First-principles data

1. amorphous InGaZnO4 quenched at 3 K/ps, O atom (bonded to 3 In and 1 Zn; 3.13 Å from the defect) at an O vacancy (charge +2; the missing O was bonded to 1 In, 1 Ga and 1 Zn; nearest metals In at 2.1 Å, Ga at 2.4 Å, Zn at 2.7 Å, Ga at 3.6 Å and Ga at 3.7 Å): r²SCAN (remark: not checked against measurements; a learned potential made the glass; includes a lasting rearrangement of the glass; without the cell's charged background, about 0.2 eV higher per unit of positive charge; with the core hole its sign may differ) initial-state O 1s binding-energy shift (relative to its element's mean in the defect-free film) 0.21 eV, initial-state O 1s binding-energy shift (relative to the same atom without the defect) 0.20 eV
2. non-crystalline In-Ga oxide of metal composition In:Ga = 2:1, O atom (bonded to 2 In and 1 Ga; 2.45 Å from the defect) at an O vacancy holding one H (charge +1; as H on metal; the missing O was bonded to 2 In and 2 Ga; nearest metals Ga at 2.0 Å, In at 2.0 Å, In at 2.2 Å, Ga at 2.5 Å and Ga at 3.7 Å): r²SCAN (remark: not checked against measurements; a learned potential made the glass; without the cell's charged background, about 0.2 eV higher per unit of positive charge; with the core hole its sign may differ) initial-state O 1s binding-energy shift (relative to its element's mean in the defect-free film) -0.22 eV, initial-state O 1s binding-energy shift (relative to the same atom without the defect) 0.26 eV
3. amorphous In-Ga oxide (In:Ga = 1:1), O atom (neighbours Ga at 1.84 Å (which has 4 O), In at 2.08 Å (5 O), In at 2.14 Å (5 O); 3.66 Å from the defect) at an O vacancy (charge +2; the missing O was bonded to 1 In and 2 Ga; nearest metals Ga at 1.7 Å, Ga at 1.8 Å, In at 2.1 Å, Ga at 2.9 Å and Ga at 3.2 Å): r²SCAN (remark: not checked against measurements; a learned potential made the glass; includes a lasting rearrangement of the glass; without the cell's charged background, about 0.2 eV higher per unit of positive charge; with the core hole its sign may differ) initial-state O 1s binding-energy shift (relative to its element's mean in the defect-free film) 0.22 eV, initial-state O 1s binding-energy shift (relative to the same atom without the defect) 0.75 eV
4. amorphous indium gallium zinc oxide with an atomic ratio of In:Ga:Zn = 2:1:1, O atom (bonded to 3 In and 1 Zn; 3.05 Å from the defect) at an O vacancy (charge 0; the missing O was bonded to 1 In and 2 Ga; nearest metals Ga at 1.1 Å, Ga at 1.7 Å, In at 2.6 Å, In at 3.0 Å and Zn at 3.3 Å): r²SCAN (remark: not checked against measurements; a learned potential made the glass; with the core hole its sign may differ) initial-state O 1s binding-energy shift (relative to its element's mean in the defect-free film) -0.37 eV, initial-state O 1s binding-energy shift (relative to the same atom without the defect) -0.04 eV
5. non-crystalline Ga-Zn oxide of metal composition Ga:Zn = 2:1, O atom (neighbours Zn at 1.86 Å (which has 3 O), Ga at 1.90 Å (4 O), Ga at 1.90 Å (4 O); 3.92 Å from the defect) at an O vacancy (charge +2; the missing O was bonded to 2 Ga and 1 Zn; nearest metals Ga at 2.0 Å, Ga at 2.3 Å, Zn at 2.5 Å, Ga at 3.1 Å and Ga at 3.4 Å): r²SCAN (remark: not checked against measurements; a learned potential made the glass; includes a lasting rearrangement of the glass; without the cell's charged background, about 0.2 eV higher per unit of positive charge; with the core hole its sign may differ) initial-state O 1s binding-energy shift (relative to its element's mean in the defect-free film) 0.70 eV, initial-state O 1s binding-energy shift (relative to the same atom without the defect) 1.15 eV
6. amorphous Ga2O3, O atom (bonded to 3 Ga; 3.24 Å from the defect) at an O vacancy holding one H (charge -1; as H on metal; the missing O was bonded to 3 Ga; nearest metals Ga at 1.9 Å, Ga at 1.9 Å, Ga at 2.0 Å, Ga at 2.6 Å and Ga at 3.2 Å): r²SCAN (remark: not checked against measurements; a learned potential made the glass; metals trap two of the electrons; without the cell's charged background, about 0.2 eV higher per unit of positive charge; with the core hole its sign may differ) initial-state O 1s binding-energy shift (relative to its element's mean in the defect-free film) -0.07 eV, initial-state O 1s binding-energy shift (relative to the same atom without the defect) 0.02 eV
7. non-crystalline In-Ga oxide of metal composition In:Ga = 1:5, O atom (bonded to 1 In and 3 Ga; to 3 Ga without the defect; 2.55 Å from the defect) at an O vacancy holding two H (charge +2; as one H on metal and a hydroxyl; the missing O was bonded to 1 In and 2 Ga; nearest metals Ga at 1.8 Å, Ga at 1.9 Å, In at 2.3 Å, Ga at 3.1 Å and Ga at 3.3 Å): r²SCAN (remark: not checked against measurements; a learned potential made the glass; without the cell's charged background, about 0.2 eV higher per unit of positive charge; with the core hole its sign may differ) initial-state O 1s binding-energy shift (relative to its element's mean in the defect-free film) 0.27 eV, initial-state O 1s binding-energy shift (relative to the same atom without the defect) 0.44 eV
8. non-crystalline In-Ga oxide of metal composition In:Ga = 1:2, O atom (bonded to 2 In and 1 Ga; 2.48 Å from the defect) at interstitial H (charge -1; as H on metal; nearest metals Ga at 1.6 Å, In at 1.9 Å, Ga at 2.9 Å, Ga at 3.3 Å and In at 3.6 Å): r²SCAN (remark: not checked against measurements; a learned potential made the glass; usually not the lowest form at this charge; without the cell's charged background, about 0.2 eV higher per unit of positive charge; with the core hole its sign may differ) initial-state O 1s binding-energy shift (relative to its element's mean in the defect-free film) 0.14 eV, initial-state O 1s binding-energy shift (relative to the same atom without the defect) -0.10 eV